Calculated properties

Q: What does DFT (LDA) give for an ultrathin sheet of molybdenum sulfide MoS2 (remark: without LO-TO splitting)?
A: The highest phonon wavenumber at q = 0 (without LO–TO splitting) is 478 cm-1.

Q: What does DFT-PBE give for the gold chromium gallium oxide AuCr2GaO4 (C2/m) (remark: not the ground state)?
A: The ⟨dNN⟩ (Ga site, 2-fold coordination) is 2.164 Å.

Q: What does DFT (r2SCAN) give for the thallium rubidium bismuth iodide Tl2RbBiI6 (Fm-3m)?
A: The calculated band gap Eg is 2.90 eV.

Task: estimate the DFT (r2SCAN) result for a sheet of Ge2Al2S5.
Answer: calculated band gap Eg 0.15 eV

Task: estimate the PET-OMat-S (machine-learned potential) result for SnSi5C6 (P3m1).
Answer: heat of formation 0.01 eV atom⁻¹

Task: estimate the DFT (LDA) result for the cerium hafnium oxide Ce2HfO6 (P-3m1).
Answer: calculated band gap Eg 1.67 eV

Task: estimate the DFT-PBE result for the Lu-Fe-In compound LuFeIn3 (P4/mmm).
Answer: volume 21.2 Å³/atom

Task: estimate the PBEsol0 result for alpha-quartz GeO2 (P3_221).
Answer: calculated Eg^dir 5.820 eV
As measured, it has a band gap of 6.6 eV (hexagonal, quartz type).

Task: estimate the DFT (LDA) result for the In-Ag-Sn compound In3AgSn (Cm) (remark: doubtful: it includes the strain energy of another functional's geometry).
Answer: heat of formation 0.03 eV atom⁻¹

Task: estimate the DFT-PBEsol result for ZrWO5 (I4mm) (at 5 GPa).
Answer: volumetric strain -3.770 %

Task: estimate the DFT-PBE result for the barium strontium fluoride BaSrF4 (P4/mmm) (+1% biaxial strain in the (100) plane).
Answer: calculated Eg^dir 6.553 eV

Q: What does SevenNet-0 (machine-learned potential) give for Si2GeSn (P3m1) (+1% biaxial strain in the (0001) plane) (remark: without LO-TO splitting)?
A: The highest phonon wavenumber at q = 0 (without LO–TO splitting) is 340 cm-1.

Task: estimate the MACE-MPA-0 (machine-learned potential) result for Ga2In2AsSb3 (Pm) (remark: without LO-TO splitting).
Answer: highest phonon wavenumber at q = 0 (without LO–TO splitting) 207 cm-1

Q: What does DFT-PBEsol give for La2NiSiO6 (P4/mmm)?
A: The heat of formation is -2.78 eV atom⁻¹.

Q: What does DFT-PBEsol give for Ag2CuSn (P-6m2) (at 8 GPa)?
A: The calculated band gap Eg is 0.00 eV.

Q: What does PBE+D3(BJ) give for the beryllium chloride BeCl2 (P-3m1)?
A: The static dielectric constant κ is 36.2.